wurtzite GaN [P63mc], Nb on Ga's site, charge 0, spin 1, about C3v symmetry, nucleus: N with 3 Ga at 1.93 Å and 1 Nb at 2.16 Å, 2.16 Å from the atom with the most spin by r2SCAN on HSE06 geometries → ¹⁴N nuclear quadrupole coupling constant -1.03 MHz, atomic spin population (Voronoi partitioning) 0.072 electrons